Computed values

DFT (r2SCAN) run on Mg6HgPb2 [P-62m] finished: mean Bader charge (Mg) = 1.45 e, mean Bader charge (Hg) = -3.63 e, mean Bader charge (Pb) = -2.54 e
DFT (r2SCAN) run on BaSrAg2O4 [I4/mmm] finished: elastic constant (C11) = 240 GPa, elastic constant (C12) = 104 GPa, elastic constant (C13) = 36.4 GPa, elastic constant (C33) = 131 GPa, elastic constant (C44) = 32.1 GPa, elastic constant (C66) = 73.3 GPa